Calculations on perovskite Mn2CrSbO6 (at 600 K) with r2SCAN+U yield a lattice thermal conductivity of 2.3 W/(m·K), a lattice thermal conductivity without isotope scattering of 2.3 W/(m·K), a polycrystalline lattice thermal conductivity (100 nm grain size) of 2.0 W/(m·K), a lattice component of thermal diffusivity of 0.65 mm²/s, a constant-volume heat capacity of 3.61 MJ/(m³ K) and an anharmonic phonon line width in % of frequency (heat-capacity-weighted average) of 6.9.
Calculations on p-type conduction in Rb2LiPO4 (#36) with HSE06 with spin–orbit coupling (remark: The holes are so heavy that they may hop rather than move in bands, which the calculation assumes) yield a Seebeck coefficient (1e+18 cm⁻³ doping, 300 K) of 751 uV/K, a Seebeck coefficient (1e+19 cm⁻³ doping, 300 K) of 553 uV/K, a Seebeck coefficient (1e+20 cm⁻³ doping, 300 K) of 355 uV/K and a Seebeck coefficient (1e+21 cm⁻³ doping, 300 K) of 161 uV/K.